Simulation summary

GGA-PBE predicts that lanthanum oxide (LaO) (space group #225) (at the lattice parameters of CeO) has an average DOS within approximately ±0.2 eV of the Fermi level of 0.442 states/eV per atom and a ⟨vF⟩ of 7.664 10⁵ m/s.
PBE+D3(BJ) gives Mo3 Re1 S5 Se3 (space group #156) (+1.6% biaxial strain parallel to (0001), zero out-of-plane strain) a magnetic moment of 0.04 μB per atom.
GGA-PBE gives Sc2O2Se (space group I4/mmm) a calculated energy band gap of 1.16 eV.
GGA-PBE gives SrCaHf2O6 (space group Cmmm) a mean atomic volume of 13.6 Å^3/atom.
LDA gives an isolated sheet of As1 P1 Si2 (remark: doubtful) an IP of 5.92 eV.
GGA-PBEsol gives orthorhombic La2Ti2O7 (space group #36) (biaxial ε∥ = +2%, (001) plane) an E_strained − E_unstrained of 6.907 meV atom⁻¹ and a ⟨σ∥⟩ (tension positive) of 4.442 GPa.
RPBE predicts that Ge1 O6 Pb2 Ru1 (space group #87) has an average DOS within approximately ±0.2 eV of the Fermi level of 0.444 states/eV per atom, a spin polarization ratio near the Fermi energy of -83.02 % and a largest on-site spin moment of 1.224 Bohr magnetons.
revPBE+D3(BJ) gives gold bismuth sulfide (AuBiS2) (space group #156) (at the lattice parameters of AuBiSe2) an average DOS within approximately ±0.2 eV of the Fermi level of 0.273 states/eV per atom and a ⟨vF⟩ of 5.077 10⁵ m/s.
HSE06@PBE gives an isolated sheet of Hf1 S1 Se1 a calculated energy band gap of 1.68 eV.
GFN1-xTB (tight binding) predicts that GeSi7 (space group P-4m2) (-3% biaxial strain in the (001) plane) (remark: doubtful: the gap is so narrow that the bands may be crossed or inverted) has a calculated energy band gap of 0.12 eV.
HSE gives a sheet of NbMo2ReS8 a calculated energy band gap of 1.68 eV.
GGA-PBE gives lead hafnium titanium oxide (Pb2HfTiO6) (space group #123) (input space group Pmmm, No. 47) a relative energy vs. the P4/mmm polymorph of 0.00 meV atom⁻¹.